Formula, Case, Theory, Remark, Vibrational frequency in the harmonic approximation [cm-1]
amorphous SiO2 surface model (OH coverage = 4.1 nm⁻²), "band of the O-H stretch of hydrogen-bonded OH bonded to Si (the higher in wavenumber of 2 such; one mode per cell) at the reacting site before the step O-H* + SiMe3(NEt2) → O-SiMe2(NEt2)* + CH4, 1.5 nm² supercell", rev-vdW-DF2, "such values missed their lab check in r2SCAN+rVV10; one small patch, and a learned potential made the glass", 3445